| Formula | Symmetry | Functional | Result |
|---|---|---|---|
| sulphotsumoite (Bi3Te2S) | - | r2SCAN+rVV10 | plasmonic quality factor −ε_1/ε_2 at 1550 nm 0.00; power reflection coefficient at 1550 nm 50 %; difference in %R between polarizations (λ = 1550 nm) 4 points |
| TaNbS4 | No. 10 | r²SCAN | plasmonic quality factor −ε_1/ε_2 at 1550 nm 1.12; power reflection coefficient at 1550 nm 56 %; difference in %R between polarizations (λ = 1550 nm) 65 points; plasma frequency anisotropy ω_p,mid/ω_p,max along the principal axes 0.98 |